Computed values

PBEsol+DMFT predicts that the (100) surface of Hf4Fe (I4/m) (7.7 Å film) has a calculated energy band gap of 0.00 eV.
EV93 gives a (110) slab of tetragonal Rh4Al (I4/m, no. 87) (16.9 Å film) a N(E) within ~0.2 eV of EF of 1.147 states/eV per atom.
WC gives a neutral Fe interstitial in LaFeSi3 (I4mm) (25-atom cell) (remark: doubtful: the average over energy may be far from the value at the Fermi level itself, and can even change the other way) a N(E) within ~0.4 eV of EF of 0.503 states/eV per atom.
hybrid DFT (HSE06) predicts that a (110) slab of orthorhombic CoCrO4 (Cmcm, no. 63) (13.4 Å film) has an electron affinity of 4.01 eV.